Q: What does r2SCAN give for orthorhombic La3Ge3Si2 (Cmcm)?
A: The nearest-neighbour Ge–Si distance is 2.51 Å, the nearest-neighbour La–Ge distance is 3.09 Å and the nearest-neighbour La–Si distance is 3.09 Å.

Q: What does r²SCAN+rVV10 give for trigonal CaZn2Sb2 (P-3m1)?
A: The nearest-neighbour Zn–Sb distance is 2.68 Å and the nearest-neighbour Ca–Sb distance is 3.19 Å.

Q: What does r²SCAN+rVV10 give for orthorhombic CuTa2Se5 (Cmcm)?
A: The nearest-neighbour Cu–Se distance is 2.35 Å and the nearest-neighbour Ta–Se distance is 2.57 Å.

Q: What does r2SCAN give for rhombohedral CuSiO3·H2O (R-3)?
A: The nearest-neighbour H–O distance is 0.97 Å, the nearest-neighbour Si–O distance is 1.61 Å and the nearest-neighbour Cu–O distance is 1.94 Å.

Task: estimate the r²SCAN+rVV10 result for monoclinic technetium(IV) iodide (P2/c).
Answer: nearest-neighbour Tc–I distance 2.63 Å

Task: estimate the r2SCAN result for orthorhombic Ba3Rh3Sn (Cmcm).
Answer: nearest-neighbour Rh–Sn distance 2.68 Å, nearest-neighbour Rh–Rh distance 2.72 Å and nearest-neighbour Ba–Rh distance 3.07 Å

Q: What does r2SCAN give for Y2Mn3FeGe4 (P-4m2)?
A: The nearest-neighbour Fe–Ge distance is 2.47 Å, the nearest-neighbour Mn–Ge distance is 2.47 Å, the nearest-neighbour Ge–Ge distance is 2.51 Å and the nearest-neighbour Y–Ge distance is 3.11 Å.

Q: What does r2SCAN give for Ag5Br2F3 (C2/m)?
A: The nearest-neighbour Ag–F distance is 2.38 Å and the nearest-neighbour Ag–Br distance is 2.74 Å.

Task: estimate the r²SCAN+U result for triclinic Mg4FeO5 (P-1).
Answer: nearest-neighbour Mg–O distance 2.08 Å and nearest-neighbour Fe–O distance 2.11 Å

Task: estimate the r²SCAN+rVV10 result for tetragonal La5S8 (I-4).
Answer: nearest-neighbour La–S distance 2.88 Å

Q: What does r2SCAN give for orthorhombic Sr2PdSn6 (Amm2)?
A: The nearest-neighbour Pd–Sn distance is 2.65 Å, the nearest-neighbour Sn–Sn distance is 2.84 Å and the nearest-neighbour Sr–Sn distance is 3.44 Å.

Q: What does r2SCAN give for BaPb (Cmcm)?
A: The nearest-neighbour Pb–Pb distance is 3.14 Å and the nearest-neighbour Ba–Pb distance is 3.69 Å.